First-principles data

α-quartz SiO2(0001) with 9.7 geminal silanols per nm², then modified (OH replaced by Cl: 6.3 per nm²), recoil ejection of SiCl2 from the surface, kick along the outward normal to the group SiCl2 as a whole, which has 2 Si-O bonds to the surface and whose Si lies 3.86 Å below the highest atom, 1.44 nm² cell at 0 K
functional: DFT (r2SCAN)
mean length of its Si-O bonds to the surface (before the kick): 1.61 Å
mean Si-Cl bond length within the group (before the kick): 2.01 Å
total Bader charge of the group (before the kick): 1.61 e
Bader charge of the kicked Si (before the kick): 3.09 e
mean Bader charge of the O bonded to it (before the kick): -1.62 e